Calculated properties

Fe2SbTe in P-6m2, double counting: fixed, bands: r2scan, kelvin: 600 by r2SCAN+DMFT at 600 K with a fixed double counting → DMFT magnetic-ion character of the band-edge states (lesser of the two edge values, 0 if there is no gap or a broad band defines it) 0.00 %, average long-lived magnetic moment of the Fe atoms from DMFT 1.29 Bohr magnetons
tetragonal Mn2Ti3N3 in I4/mmm, no. 139 by r2SCAN → max. atomic moment 2.61 Bohr magnetons, μ_0M 0.00 T, spin polarization ratio at the Fermi energy (absolute value) 0.00 %, E(lowest non-FM order) − E(FM) -155.3 meV per magnetic atom